First-principles data

| crystal | case | theory | remark | isotropic ²⁵Mg hyperfine coupling a [MHz] | axial ²⁵Mg hyperfine coupling b (A∥ = a + 2b) [MHz] |
|---|---|---|---|---|---|
| rock-salt magnesia | gallium on the magnesium site adjacent to scandium on the magnesium site, charge -1, spin 1/2, about C2v symmetry, nucleus: Mg with 6 O at 2.09 to 2.16 Å, 2.88 Å from the atom with the most spin, mean of 4 alike | PBEsol on HSE06 geometries | not a gapped ground state in this method; the isotropic part lacks core polarization | -2.99 | -0.32 |